We ran PBE0-D3(BJ)/SMD//B3LYP-D4 on the aqueous cleavage of the Si-N bond of Si(OPO(OH)2)(OH)2-NHSiH3 (a cluster model of nitride in phosphoric acid) by HF (3 added explicit waters, c(etchant) = 1 mol/L, along the associative path) (remark: this method missed its lab check; ωB97M-V's Si-N barriers are far below those from measured etch rates) and found that its activation free energy at 25 °C (largest rise from the reactants or any earlier minimum) is 32.5 kJ mol⁻¹ and its log10 of the Eyring rate constant per bond (s⁻¹) at 25 °C and 1 M etchant is 7.1.
We ran LC-ωPBE-D3(BJ)/SMD//B3LYP-D4 on the aqueous-phase oxidation of the silicon–germanium bond in SiH2(GeH3)-GeH3 (a model cluster for SiGe) using H2O2 as the oxidant along with NH3 (3 more explicit waters, c(etchant) = 1 mol/L, etchant preassembled, oxidation in multiple steps) (remark: this method missed its lab check; ωB97M-V's barriers for Ge and SiGe are far above those from measured etch rates) and found that its activation free energy at 25 °C (largest rise from the reactants or any earlier minimum) is 114.0 kJ mol⁻¹ and its log10 of the reaction rate per bond in 1/s from the Eyring equation at 25 °C with the preassociated etchant complex at 1 M is -7.2.
When the aqueous cleavage of the Si-Si bond of SiH-Si at a corner of a ten-atom cage cut from silicon and capped with H, as on a (111) face (a cluster model of silicon) by F⁻ (3 added explicit waters, c(etchant) = 1 mol/L, along the associative path) is calculated with ωB97M-V/SMD//B3LYP-D4 (remark: this method missed its lab check), the activation free energy at 25 °C (largest rise from the reactants or any earlier minimum) is 103.5 kJ mol⁻¹, the log10 of the Eyring rate constant per bond (s⁻¹) at 25 °C and 1 M etchant is -5.3 and the base-10 logarithm of the second-order rate constant per bond in L/(mol·s) from the Eyring equation at 25 °C and infinite dilution is -5.3.
When the wet-etch step in which aqueous H3PO4 breaks the Si-O bond of the arsenic-doped oxide model Si(OH)3-OAs(OH)2 (3 added explicit waters, c(etchant) = 1 mol/L, along the associative path) is calculated with ωB97M-V/C-PCM//B3LYP-D4 (remark: this method missed its lab check), the activation free energy at 25 °C (largest rise from the reactants or any earlier minimum) is 64.0 kJ mol⁻¹ and the log10 of the Eyring rate constant per bond (s⁻¹) at 25 °C and 1 M etchant is 1.6.
We ran PBE0-D3(BJ)/SMD//B3LYP-D4 on Si–H bond cleavage in the silicon cluster model Si(SiH3)2(OH)-H by HF2⁻ in aqueous solution (3 added explicit waters, c(etchant) = 1 mol/L, along the associative path) (remark: this method missed its lab check) and found that its activation free energy at 25 °C (largest rise from the reactants or any earlier minimum) is 57.9 kJ mol⁻¹ and its log10 of the Eyring rate constant per bond (s⁻¹) at 25 °C and 1 M etchant is 2.6.
When the aqueous cleavage of the Si-C bond of Si(CH2SiH3)(OH)2-CH2SiH3 (a cluster model of SiC or SiCO) by HF2⁻ (3 further explicit waters, etchant at 1 mol/L, an alternative to the lowest path found, dissociative path) is calculated with r²SCAN-D4/SMD//B3LYP-D4 (remark: this method missed its lab check; rough, as a constrained structure stands in for a saddle), the activation free energy at 25 °C (largest rise from the reactants or any earlier minimum) is 139.8 kJ mol⁻¹.
We ran r²SCAN-D4/SMD//B3LYP-D4 on In–P bond cleavage in In(OH)2(H2O)-PH2 (a cluster model of InP) by OH⁻ in aqueous solution (reactants plus 3 explicit H2O, etchant conc. 1 M, hydrolysis route) (remark: this method missed its lab check; the metal has fewer neighbors than in many solids, so may react far more easily than its film; the metal may hold too few waters; ωB97M-V's barriers on metals are below measured ones) and found that its activation free energy at 25 °C (largest rise from the reactants or any earlier minimum) is 113.4 kJ mol⁻¹ and its log10 of the Eyring rate constant per bond (s⁻¹) at 25 °C and 1 M etchant is -7.1.
When the aqueous cleavage of the Si-Si bond of SiH-Si across the dimer of a nine-atom cage cut from Si(100) and capped with H (a cluster model of silicon) by F⁻ (3 further explicit waters, etchant at 1 mol/L, an alternative to the lowest path found, associative path) is calculated with PBE0-D3(BJ)/SMD//B3LYP-D4 (remark: this method missed its lab check; rough, as a constrained structure stands in for a saddle), the activation free energy at 25 °C (largest rise from the reactants or any earlier minimum) is 92.9 kJ mol⁻¹.
When the aqueous-phase oxidation of the silicon–germanium bond in SiH2(GeH3)-GeH3 (a model cluster for SiGe) using H2O2 as the oxidant along with HCl (one-step oxidation mechanism, with 3 additional explicit waters, etchant as a preformed complex at 1 M) is calculated with PBE0-D3(BJ)/SMD//B3LYP-D4 (remark: this method missed its lab check; ωB97M-V's barriers for Ge and SiGe are far above those from measured etch rates), the activation free energy at 25 °C (largest rise from the reactants or any earlier minimum) is 121.9 kJ mol⁻¹ and the log10 of the reaction rate per bond in 1/s from the Eyring equation at 25 °C with the preassociated etchant complex at 1 M is -8.6.
We ran ωB97M-V/SMD//B3LYP-D4 on the SiON wet-etch step in which OH⁻ cleaves the Si-O bond of the model cluster Si(NH2)3-OSiH3 in water (3 added explicit waters, c(etchant) = 1 mol/L, along the associative path) (remark: this method missed its lab check) and found that its activation free energy at 25 °C (largest rise from the reactants or any earlier minimum) is 66.7 kJ mol⁻¹, its log10 of the Eyring rate constant per bond (s⁻¹) at 25 °C and 1 M etchant is 1.1 and its base-10 logarithm of the second-order rate constant per bond in L/(mol·s) from the Eyring equation at 25 °C and infinite dilution is 1.1.
We ran r²SCAN-D4/SMD//B3LYP-D4 on the aqueous cleavage of the Si-Si bond of Si(SiH3)2(OH)-SiH3 (a cluster model of silicon) by OH⁻ (3 further explicit waters, etchant at 1 mol/L, associative path) (remark: this method missed its lab check) and found that its activation free energy at 25 °C (largest rise from the reactants or any earlier minimum) is 54.0 kJ mol⁻¹ and its log10 of the Eyring rate constant per bond (s⁻¹) at 25 °C and 1 M etchant is 3.3.
When the oxidation of the Ga–As bond in the GaAs cluster model Ga(OH)2(H2O)-AsH2 by H2O2 in aqueous solution (1 M etchant, 3 extra explicit solvent waters, competing path to the lowest found, oxidation in multiple steps) is calculated with PBE0-D3(BJ)/SMD//B3LYP-D4 (remark: this method missed its lab check; the metal has fewer neighbors than in many solids, so may react far more easily than its film; the metal may hold too few waters; ωB97M-V's barriers on metals are below measured ones), the activation free energy at 25 °C (largest rise from the reactants or any earlier minimum) is 96.6 kJ mol⁻¹.
When the aqueous cleavage of the Ge-Ge bond of Ge(GeH3)(OH)2-GeH3 (a cluster model of germanium) by water (helped by F⁻) (3 more waters included explicitly, 1 mol dm⁻³ etchant, proceeds directly with no adduct) is calculated with PBE0-D3(BJ)/SMD//B3LYP-D4 (remark: this method missed its lab check; ωB97M-V's barriers for Ge and SiGe are far above those from measured etch rates), the activation free energy at 25 °C (largest rise from the reactants or any earlier minimum) is 112.6 kJ mol⁻¹ and the log10 of the Eyring rate constant per bond (s⁻¹) at 25 °C and 1 M etchant is -6.9.
We ran ωB97M-V/SMD//B3LYP-D4 on the aqueous-phase reaction of HF2⁻ with GeH2F-GeH3 (Ge cluster model) that breaks the Ge-Ge bond (3 added explicit waters, c(etchant) = 1 mol/L, along the associative path) (remark: this method missed its lab check; ωB97M-V's barriers for Ge and SiGe are far above those from measured etch rates) and found that its activation free energy at 25 °C (largest rise from the reactants or any earlier minimum) is 130.2 kJ mol⁻¹, its log10 of the Eyring rate constant per bond (s⁻¹) at 25 °C and 1 M etchant is -10.0 and its base-10 logarithm of the second-order rate constant per bond in L/(mol·s) from the Eyring equation at 25 °C and infinite dilution is -10.0.
We ran ωB97M-V/SMD//B3LYP-D4 on the cleavage of the Si–Si bond in the Si cluster model Si(SiH3)2(OH)-SiH3 by HF in water (2 added explicit waters, c(etchant) = 1 mol/L, along the associative path) (remark: this method missed its lab check) and found that its activation free energy at 25 °C (largest rise from the reactants or any earlier minimum) is 105.9 kJ mol⁻¹, its log10 of the Eyring rate constant per bond (s⁻¹) at 25 °C and 1 M etchant is -5.8 and its base-10 logarithm of the second-order rate constant per bond in L/(mol·s) from the Eyring equation at 25 °C and infinite dilution is -5.8.
We ran LC-ωPBE-D3(BJ)/SMD//B3LYP-D4 on aqueous Hf–N bond cleavage by HF and H3O⁺ in the Hf(OH)3-NH2 cluster model of an oxidized hafnium nitride surface (1 M pre-complexed etchant, +3 explicit H2O, new metal-ligand bond forms first) (remark: this method missed its lab check; the metal has fewer neighbors than in many solids, so may react far more easily than its film; the metal may hold too few waters; ωB97M-V's barriers on metals are below measured ones) and found that its activation free energy at 25 °C (largest rise from the reactants or any earlier minimum) is 57.5 kJ mol⁻¹ and its log10 of the reaction rate per bond in 1/s from the Eyring equation at 25 °C with the preassociated etchant complex at 1 M is 2.7.